Computed values

According to GGA-PBEsol, Al2Ga2AgCu3Te8 (C2, monoclinic) (+1.6% (001) biaxial strain, out-of-plane dimension fixed) has an energy relative to the unstrained structure of 5.331 meV/atom and a mean in-plane stress σ∥ (positive = tensile) of 1.911 GPa.
According to r²SCAN, Ag2Au5Zr (I4/mmm, tetragonal) (using the ZrPd5Ag2 cell parameters) has an electronic DOS in a window of about ±0.2 eV centered on the Fermi energy of 0.322 states/eV per atom.